{"compound": "monoclinic hafnia", "system": "molybdenum substitutional on hafnium, charge -2, spin 1, about C1 symmetry, nucleus: O with 2 Hf at 1.98 to 2.07 Å and 1 Mo at 2.17 Å, 2.17 Å from the atom with the most spin", "method": "r2SCAN on HSE06 geometries", "remark": "this charge is never the stable one", "quadrupole coupling eQVzz/h of ¹⁷O [MHz]": -1.69, "net spin on the atom (in its Voronoi cell) [electrons]": 0.029}
{"compound": "clean gold (111) surface", "system": "ordered monolayer of the alkyne C20H38 (R-C≡CH → RCC* + ½ H2, R = octadecyl), grafting density 4.58 molecules/nm², 1 per simulation cell", "method": "rev-vdW-DF2", "remark": "this kind of calculation missed its lab check; such changes were mostly too negative; without the herringbone reconstruction", "change in work function on coating [eV]": -2.19}